Calculated properties

When *SiH3N(CH3)2 decomposition to *N(CH3)2 + *SiH3 over the Si-terminated (021) facet of ZrSi2 (lattice constants c < a < b) is calculated with harmonic transition-state theory on optB88-vdW//rev-vdW-DF2 (remark: the same calculation in rev-vdW-DF2 missed its lab check on barriers; the path may rise further; only an estimate, as no saddle converged), the lg(k_fwd/s⁻¹) at 200 °C is 11.1, the lg(k_fwd/s⁻¹) at 300 °C is 11.5, the lg(k_fwd/s⁻¹) at 400 °C is 11.7, the 300 °C reverse rate constant per site at unit coverages, log10(k/s⁻¹) is 0.3 and the log10 of the reaction probability per incident gas molecule at 300 °C is 0.0.
When the reaction Al(CH3)2* + RhCl(CO)2* → Al(CH3)2Cl* + Rh(CO)2* on Rh(111) is calculated with harmonic transition-state theory on rev-vdW-DF2 (remark: this method missed its lab check on barriers), the base-10 logarithm of the per-site forward rate constant in s⁻¹ at 200 °C and unit coverages is 8.7, the base-10 logarithm of the per-site forward rate constant in s⁻¹ at 300 °C and unit coverages is 9.5, the base-10 logarithm of the per-site forward rate constant in s⁻¹ at 400 °C and unit coverages is 10.0 and the 300 °C reverse rate constant per site at unit coverages, log10(k/s⁻¹) is 10.8.
When the reaction Co(EtCp)* + H* → Co* + EtCpH* on Co(0001) (EtCpH: 1-ethylcyclopentadiene) is calculated with harmonic transition-state theory on optB88-vdW//rev-vdW-DF2 (remark: the same calculation in rev-vdW-DF2 missed its lab check on barriers; only an estimate, as no saddle converged), the base-10 logarithm of the per-site forward rate constant in s⁻¹ at 200 °C and unit coverages is -10.3, the base-10 logarithm of the per-site forward rate constant in s⁻¹ at 300 °C and unit coverages is -6.3, the base-10 logarithm of the per-site forward rate constant in s⁻¹ at 400 °C and unit coverages is -3.6 and the 300 °C reverse rate constant per site at unit coverages, log10(k/s⁻¹) is 2.5.
When the splitting of adsorbed SiIN(CH3)2 into adsorbed SiN(CH3)2 and one iodine adatom on the silicon-terminated (10-11) plane of hexagonal MoSi2 is calculated with harmonic transition-state theory on optB88-vdW//rev-vdW-DF2 (remark: the same calculation in rev-vdW-DF2 missed its lab check on barriers; the saddle has no imaginary mode on a rigid slab), the lg(k_fwd/s⁻¹) at 200 °C is 8.5, the lg(k_fwd/s⁻¹) at 300 °C is 9.3 and the lg(k_fwd/s⁻¹) at 400 °C is 9.9.